| Formula | Case | Theory | Remark | Lower limit of log10 of the uptake rate on Cu(111) over that on Al2O3 (150 °C) | Lower limit of log10 of the uptake rate on Cu(111) over that on Al2O3 (250 °C) | Lower limit of log10 of the uptake rate on Cu(111) over that on Al2O3 (350 °C) | Upper limit of log10 of the uptake rate on Cu(111) over that on Al2O3 (150 °C) | Upper limit of log10 of the uptake rate on Cu(111) over that on Al2O3 (250 °C) |
|---|---|---|---|---|---|---|---|---|
| Cu(111) (clean) vs. a-Al₂O₃ (7.2 OH nm⁻²) | initial uptake of bis(cyclopentadienyl)dimethylhafnium with no inhibitor, precursor supplied at 10 Pa | transition-state theory on r2SCAN+rVV10 (no better than guessing on published processes) | this method missed its lab check on sticking probabilities; first steps on ideal surfaces, not a film's selectivity; one patch of a glass that a learned potential made; the limits are for a further step that takes 1 s or no time; the slab has a lower form; this approach missed its lab check on selectivity; uptake on Cu(111) may be too high | -6.3 | -5.7 | -4.6 | -2.3 | -2.7 |